r²SCAN+U run on Co1 F4 Zn1 (P2_1/c) finished: Neel temperature = 16 K, mean field temperature = 25 K, Curie Weiss temperature = -24 K, magnon bandwidth = 4.3 meV, fastest magnon speed = 1.8 km/s, slowest magnon speed = 0.90 km/s
HSE06 hybrid DFT run on Cr3 Li4 O8 V1 (P2/m) finished: sizes of the largest moments within atomic spheres (Cr) = 2.44 μB, sizes of the largest moments within atomic spheres (V) = 1.51 μB
r²SCAN+rVV10 run on Cl4 F1 Sb1 (I-4) finished: electrons per atom (filled shells, F 2p) = 5.6, band centre from the valence band top (filled shells, F 2p) = -4.23 eV
r²SCAN+rVV10 run on At5 Cl1 Na6 (C2/m) finished: electrons per atom (filled shells, At 6p) = 5.7, band centre from the valence band top (filled shells, At 6p) = -1.14 eV, electrons per atom (filled shells, Cl 3p) = 5.8, band centre from the valence band top (filled shells, Cl 3p) = -2.74 eV
r2SCAN meta-GGA run on Ir2 Te2 Y7 (Imm2) finished: nearest neighbours (Y–Ir) = 2.86 Å, nearest neighbours (Y–Te) = 3.13 Å
r2SCAN meta-GGA run on Ti2 W3 (R-3m) finished: log moment slope with log volume = 11.4, hydrostatic bulk modulus = 223 GPa
r2SCAN meta-GGA run on C1 Ge3 Ti5 (P6_3/mcm) finished: mean Bader charge (Ti) = 1.32 e, mean Bader charge (Ge) = -1.60 e, mean Bader charge (C) = -1.83 e
r2SCAN meta-GGA run on Ca3 Cu2 Ga2 (Pbcm) finished: field gradient Vzz (Cu) = 6.40 ×10²¹ V/m², field gradient's asymmetry (Cu) = 0.14, quadrupole coupling size (Cu) = 34.1 MHz, highest NQR line (Cu) = 17.1 MHz
r2SCAN meta-GGA run on Ca2Pt3CuAl4 (P-4m2) finished: volume = 18.5 Å³ per atom
r²SCAN+rVV10 shifted to the HSE06 gap run on Cs2 Ho2 Pu1 S6 (C2/m) (remark: 4f levels left out) finished: calculated onset above band gap = 0.11 eV, onset of direct absorption at 10 per μm = 3.16 eV, direct absorption at 589 nm = 0.00 per μm, efficiency of an ideal solar cell 0.5 μm thick by direct absorption = 12.6 %
r2SCAN meta-GGA run on Ag5ZnGa4 (C2/m) finished: resistivity times mean free path along worst axis = 14.2 ×10⁻¹⁶ Ω m²
r²SCAN+U run on K3 O7 Si2 V1 (Cmcm) finished: distance to the next valence band of its spin = 0.00 eV